DFT results

compound; symmetry; system; method; remark; result
Ga2AlP3; Cm; Cm atomic arrangement with 50% mixed pairs; r²SCAN; -; energy per atom referenced to the Cm-ordered phase with 44% unlike pairs 0.212 meV atom⁻¹
AgFeS2; P6_3/mmc; -; v2-sregTM; -; magnetization M 0.3 μ_B/atom
Sn2MnReO6; Fm-3m; -; r²SCAN; doubtful; magnetization M 0.3 μ_B/atom
Y4AsN2Se; P2/m; -; LDA; -; atomic volume 18 Å3/atom
Fe5GaIn2; P4/mmm; -; PBEsol; -; "density 8.823 g/cm3; average distance from each atom to its closest neighbor 2.539 Å; unit-cell parameter a 6.208 Å; c-axis lattice parameter 5.650 Å; average distance from the In site to its 8 nearest neighbors 2.660 Å"
LaIr2Ga2; P4/nmm; -; PBEsol; without LO-TO splitting; ω_max(Γ) 250 1/cm
Sr3Ta2TiO9; P-3m1; -2.4% uniaxial strain along [11-20]; mBEEF; -; atomic volume 13 Å3/atom
ordered Ag2Te0.5S2.5; I4/m; at a pressure of 7.5 GPa; HSE06; -; theoretical VBM–CBM gap 0.0 eV
Sc2MnCuCd4; Amm2; -; SevenNet-l3i5 (machine-learned potential); -; atomic volume 20 Å3/atom
Co2NiAl; Fm-3m; +1.6% uniaxial strain along [111]; BEEF-vdW; -; atomic volume 12 Å3/atom
TlNiAlF6; P312; biaxial ε∥ = +1.2%, (0001) plane; mBJ; -; me* 6.21 m_e
Ti2NbCo6Ni3; R3m; biaxial ε∥ = +1%, (11-20) plane; r²SCAN; -; "unit-cell parameter a 5.104 Å; c-axis lattice parameter 18.62 Å; density 8.592 g/cm3; average distance from each atom to its closest neighbor 2.446 Å; minimum first-shell distance around Ti 2.491 Å; longest Ti bond length in the first coordination shell 2.627 Å"